Computed values

compound & space group & case & theory & remark & result \\
\hline
TiNiGe$_2$(100) slab & P4/nmm & film thickness 3.7 Å & r2SCAN meta-GGA & - & density of states within about 0.2 eV of the Fermi level 0.918 states/eV per atom \\
BaSrH2Br4 & Pm & - & DFT (PBEsol) & - & longitudinal speed of sound in a polycrystal 2.841 km/s; transverse speed of sound in a polycrystal 1.497 km/s; elastic Debye temperature 165.8 K \\
NbFeNiGa & I-4m2 & - & mBEEF & - & density of states within about 0.4 eV of the Fermi level 0.531 states/eV per atom \\
Y$_3$Rh$_2$Au$_3$ & P$\bar{6}$2m & - & DFT (PBEsol) & - & density of states within about 0.2 eV of the Fermi level 0.469 states/eV per atom; shear modulus (Hill average) 39.33 GPa; Young's modulus (Hill average) 106.0 GPa; elastic constant C11 175.8 GPa; elastic constant C12 100.5 GPa; elastic constant C13 90.35 GPa \\
Sc4GeS3 & I4/mmm & (100) surface, 13.1 Å film & SOGGA & doubtful: it includes the strain energy of another functional's geometry & surface energy 0.8 J/m2 \\
TaAg$_2$ & P6/mmm & - & DFT-LDA & - & density of states within about 0.4 eV of the Fermi level 0.386 states/eV per atom \\
Al$_8$N$_4$AsP$_3$ & Cm & - & SevenNet-l3i5 (machine-learned potential) & - & formation energy -0.7 eV/atom \\
RuIr$_2$NiAl$_4$(110) slab & P4mm & film thickness 8.4 Å & SOGGA & doubtful: it includes the strain energy of another functional's geometry & surface energy 2.4 J/m2 \\
ScRhAu$_2$(100) slab & I4/mmm & film thickness 5.8 Å & r2SCAN meta-GGA & - & work function 4.5 eV \\
ZrTiV$_2$Si$_8$ & P1 & neutral silicon vacancy (next to 6 Si, 2 Ti, 2 V and 2 Zr), vs. pure elements, 36 atoms/cell & PET-OMat-S (machine-learned potential) & - & formation energy 0.6 eV \\
Ti$_5$Pt$_3$ & P$\bar{4}$m2 & neutral titanium vacancy (6-fold site), supercell size: 32 atoms & r2SCAN meta-GGA & doubtful: the result may have an error that comes from the set-up or the analysis & mean outward shift of the defect site's first shell of neighbours 0.034 Å \\
thallium astatide (TlAt) & Fm$\bar{3}$m & (001) slab, film thickness 10.5 Å & HSE06 hybrid DFT & - & surface energy 0.1 J/m2 \\